- Zr₆PdSe₂(10-10) in P-62m, No. 189, 19.3 Å thick film: HISS (remark: doubtful: it includes the strain energy of another functional's geometry) E_surf 1.4 J/m2
- CaF2 in Fm-3m, (311) surface, 4.9 Å film: LDA (remark: doubtful: it includes the strain energy of another functional's geometry) E_surf 1.1 J/m2; vs expt.: CaF2 (fluorite, Fm-3m): surface energy = 0.45 J/m² (controlled cleavage)